First-principles data

DFT-r2SCAN predicts that PrAlH₆ in R3̄m has an E_f of -0.4 eV per atom. DFT-PBE predicts that the (001) surface of Ba2Si in Pnma has a surface energy per unit area of 0.4 J/m2. DFT-r2SCAN predicts that Zr₂Sn₂C in R3̄m has a V/N of 20 Å^3/atom. DFT-r2SCAN predicts that Ra₅Cl₂F₈ in P3m1 has a ρ_calc of 6.80 g/cc, an energy relative to competing phases of 56 meV per atom and a cohesive energy of 4.91 eV per atom.